Compound; Case; Theory; Remark; Hafnium partial atomic charge (IAO scheme, ground state) [e]
amorphous HfO2 on monolayer WS2; "Hf atom (bonded to 5 O at 1.92 to 2.17 Å; 2.3 Å from the defect's centre; 6.7 Å into the amorphous HfO2 from the interface) at an O vacancy (charge 0; 5.2 Å into the amorphous HfO2 from the interface) in a stack"; HSE06 on HSE06+D3(BJ) geometries; one small model of the interface; 1.40